1. the gas-phase dissociative ionization e⁻ + Zr(NHtBu)(OMe)3 → Zr(NHtBu)(OMe)2 + OCH3⁺ (rearranged) + 2 e⁻: r2SCAN-D4//ωB97X-D3(BJ) (remark: not checked against measurements) thermodynamic threshold energy at 0 K 12.04 eV
2. gas-phase dissociative electron attachment e⁻ + LaPhCl2 → LaPhCl + Cl⁻: ωB97M-V//ωB97X-D3(BJ) (remark: not checked against measurements) thermodynamic threshold energy at 0 K 1.83 eV
3. gas-phase dissociative electron attachment e⁻ + RhH(chd) → Rh(chd) + H⁻, chd: 1,3-cyclohexadiene: CCSD(T)//ωB97X-D3(BJ) (remark: not checked against measurements; some of this molecule's thresholds have a large triples correction) thermodynamic threshold energy at 0 K 2.38 eV
4. gas-phase ion-pair formation e⁻ + NiMe2(cod) → NiMe(cod)⁺ + CH3⁻ + e⁻, cod: 1,5-cyclooctadiene: ωB97M-V//ωB97X-D3(BJ) (remark: not checked against measurements; a ground state's spin is unsure) thermodynamic threshold energy at 0 K 8.11 eV
5. gas-phase ion-pair formation e⁻ + WHEt5 → WHEt4⁺ (rearranged) + C2H5⁻ + e⁻: PBE0-D3(BJ)//ωB97X-D3(BJ) (remark: not checked against measurements; a ground state's spin is unsure) thermodynamic threshold energy at 0 K 7.86 eV
6. gas-phase dissociative electron attachment e⁻ + GaCl2(iPr-amd) → GaCl2 + iPr-amd⁻, iPr-amd: N,N'-diisopropylacetamidinato: r2SCAN-D4//ωB97X-D3(BJ) (remark: not checked against measurements) thermodynamic threshold energy at 0 K 2.27 eV